First-principles data

substitutional K on the Ta site in amorphous Ta4N5, site average / PBEsol on r²SCAN geometries (remark: not checked against measurements; a learned potential made the glass; only 1 site gave a value; sites were chosen for an easy hop of the host's atom) / migration energy for exchange with a neighbouring Ta vacancy: 3.25 eV
substitutional Cu on the Ta site in amorphous Ru37Ta37N26, site average / RPBE on r²SCAN geometries (remark: not checked against measurements; a learned potential made the glass; some hops don't start from their lowest state; only 2 sites gave a value; sites were chosen for an easy hop of the host's atom) / migration energy for exchange with a neighbouring Ta vacancy: 0.30 eV
substitutional Rh on the Ta site in amorphous Ta50N32O18, site average / RPBE on r²SCAN geometries (remark: not checked against measurements; a learned potential made the glass; some hops end in hardly any well; sites were chosen for an easy hop of the host's atom) / migration energy for exchange with a neighbouring Ta vacancy: 2.16 eV
substitutional Li on the Ta site in amorphous TaN, site average / RPBE on r²SCAN geometries (remark: not checked against measurements; a learned potential made the glass; some hops end in hardly any well; sites were chosen for an easy hop of the host's atom) / migration energy for exchange with a neighbouring Ta vacancy: 0.17 eV
K on Ta's site in amorphous TaN, mean over sites / PBEsol on r²SCAN geometries (remark: not checked against measurements; a learned potential made the glass; other atoms move most in some hops; some hops don't start from their lowest state; only 1 site gave a value; sites were chosen for an easy hop of the host's atom) / migration energy for exchange with a neighbouring Ta vacancy: -0.03 eV
substitutional Rh on the Ta site in amorphous Ta39Al14N47, site average / r²SCAN (remark: not checked against measurements; a learned potential made the glass; some hops don't start from their lowest state; sites were chosen for an easy hop of the host's atom) / migration energy for exchange with a neighbouring Ta vacancy: 1.47 eV
Ti on Ta's site in amorphous Ta4N, mean over sites / PBEsol on r²SCAN geometries (remark: not checked against measurements; a learned potential made the glass; some hops end in hardly any well; sites were chosen for an easy hop of the host's atom) / migration energy for exchange with a neighbouring Ta vacancy: 0.63 eV / activation energy of the vacancy hop relative to that of Ta itself (difference in barriers minus vacancy binding): -0.20 eV
substitutional Ru on the Ta site in amorphous Ta4N, site average / RPBE on r²SCAN geometries (remark: not checked against measurements; a learned potential made the glass; sites were chosen for an easy hop of the host's atom) / migration energy for exchange with a neighbouring Ta vacancy: 1.27 eV
substitutional Bi on the Ta site in amorphous Ta2N, site average / r²SCAN (remark: not checked against measurements; a learned potential made the glass; only 1 site gave a value; sites were chosen for an easy hop of the host's atom) / migration energy for exchange with a neighbouring Ta vacancy: 1.07 eV
substitutional W on the Ta site in amorphous Ta50Si20N30, site average / PBEsol on r²SCAN geometries (remark: not checked against measurements; a learned potential made the glass; the electronic state varies in some hops; sites were chosen for an easy hop of the host's atom) / migration energy for exchange with a neighbouring Ta vacancy: 1.97 eV / activation energy of the vacancy hop relative to that of Ta itself (difference in barriers minus vacancy binding): 0.13 eV
substitutional Al on the Ta site in amorphous Ta4N, site average / r²SCAN (remark: not checked against measurements; a learned potential made the glass; sites were chosen for an easy hop of the host's atom) / migration energy for exchange with a neighbouring Ta vacancy: 0.45 eV
La on Ta's site in amorphous TaN, mean over sites / PBEsol on r²SCAN geometries (remark: not checked against measurements; a learned potential made the glass; other atoms move most in some hops; some hops don't start from their lowest state; sites were chosen for an easy hop of the host's atom) / migration energy for exchange with a neighbouring Ta vacancy: 0.15 eV
substitutional Mo on the Ta site in amorphous Ru37Ta37N26, site average / PBEsol on r²SCAN geometries (remark: not checked against measurements; a learned potential made the glass; only 2 sites gave a value; sites were chosen for an easy hop of the host's atom) / migration energy for exchange with a neighbouring Ta vacancy: 1.53 eV
substitutional Rh on the Ta site in amorphous TaC, site average / RPBE on r²SCAN geometries (remark: not checked against measurements; a learned potential made the glass; some hops don't start from their lowest state; sites were chosen for an easy hop of the host's atom) / migration energy for exchange with a neighbouring Ta vacancy: 0.64 eV
substitutional Au on the Ta site in amorphous Ta50N32O18, site average / PBEsol on r²SCAN geometries (remark: not checked against measurements; a learned potential made the glass; only 2 sites gave a value; sites were chosen for an easy hop of the host's atom) / migration energy for exchange with a neighbouring Ta vacancy: 2.24 eV
substitutional Mo on the Ta site in amorphous Ta36Si14N50, site average / RPBE on r²SCAN geometries (remark: not checked against measurements; a learned potential made the glass; the electronic state varies in some hops; only 1 site gave a value; sites were chosen for an easy hop of the host's atom) / migration energy for exchange with a neighbouring Ta vacancy: 1.20 eV / activation energy of the vacancy hop relative to that of Ta itself (difference in barriers minus vacancy binding): 0.95 eV
substitutional Ru on the Ta site in amorphous Ta36Si14N50, site average / PBEsol on r²SCAN geometries (remark: not checked against measurements; a learned potential made the glass; only 1 site gave a value; sites were chosen for an easy hop of the host's atom) / migration energy for exchange with a neighbouring Ta vacancy: 1.30 eV
Mo on Ta's site in amorphous Ta4N, mean over sites / PBEsol on r²SCAN geometries (remark: not checked against measurements; a learned potential made the glass; sites were chosen for an easy hop of the host's atom) / migration energy for exchange with a neighbouring Ta vacancy: 1.01 eV
substitutional Ag on the Ta site in amorphous Ta50Si20N30, site average / RPBE on r²SCAN geometries (remark: not checked against measurements; a learned potential made the glass; some hops end in hardly any well; only 2 sites gave a value; sites were chosen for an easy hop of the host's atom) / migration energy for exchange with a neighbouring Ta vacancy: 0.53 eV / activation energy of the vacancy hop relative to that of Ta itself (difference in barriers minus vacancy binding): -1.78 eV
substitutional Si on the Ta site in amorphous TaC, site average / r²SCAN (remark: not checked against measurements; a learned potential made the glass; only 2 sites gave a value; sites were chosen for an easy hop of the host's atom) / migration energy for exchange with a neighbouring Ta vacancy: 0.58 eV
substitutional Mo on the Ta site in amorphous Ta50N32O18, site average / r²SCAN (remark: not checked against measurements; a learned potential made the glass; the electronic state varies in some hops; sites were chosen for an easy hop of the host's atom) / migration energy for exchange with a neighbouring Ta vacancy: 1.57 eV
substitutional Ga on the Ta site in amorphous TaN, site average / RPBE on r²SCAN geometries (remark: not checked against measurements; a learned potential made the glass; other atoms move most in some hops; only 2 sites gave a value; sites were chosen for an easy hop of the host's atom) / migration energy for exchange with a neighbouring Ta vacancy: 0.56 eV
substitutional Rh on the Ta site in amorphous Ta2N, site average / r²SCAN (remark: not checked against measurements; a learned potential made the glass; only 2 sites gave a value; sites were chosen for an easy hop of the host's atom) / migration energy for exchange with a neighbouring Ta vacancy: 0.55 eV